DFT results

Within r²SCAN+rVV10, B1 MgO(100) deposited on B3 AlSb(100), fit 2 is found to have a work of separation of 0.669 J m-2, a shortest distance across the interface of 1.85 Å and an interface dipole (ID) of -2.44 eV. Pd3Ta on amorphous Al2O3 was studied in r²SCAN (remark: a learned potential made the glass; this method failed a lab check: effective work function on HfO₂), where its effective gate work function φ$_m$,eff equals 4.53 eV. P4/mmm CoPt(100) on F-43m ZnS(110) was studied in r²SCAN+rVV10 (remark: this method failed a lab check: work of separation), where its work of separation equals 1.51 J m-2. Sc on Ge(001) was studied in r²SCAN, where its interface energy per unit area equals -3.70 J m-2. Within r²SCAN+rVV10, C2 Cr2 V1 (space group Cmcm, orthorhombic) (partner: GaN(10-10)) is found to have a r2SCAN+rVV10 work of adhesion to GaN(10$\bar{1}$0) of 2.35 J m-2 and an adhesion-to-cohesion ratio for contact with GaN(10$\bar{1}$0) at the r²SCAN-rVV10 level of 0.42. Cd1 F1 Sb1 Sr1 (space group P4/nmm, tetragonal) was studied in derived from HSE06 and from an estimate of the branch point (r²SCAN+rVV10), where its E$_{BP}$ − E$_{VBM}$ (shifted) equals -0.29 eV. the a-Al$_2$O$_3$/Pt$_3$Hf interface was studied in r²SCAN (remark: a learned potential made the glass), where its Φ$_m$ of the separated electrode equals 4.56 eV and its unrelaxed interfacial separation energy per unit area equals 1.70 J m-2. Fm-3m Au(111) on F-43m GaSb(110), fit 3 was studied in r²SCAN+rVV10, where its shortest distance across the interface equals 2.54 Å and its interface dipole (ID) equals 0.900 eV.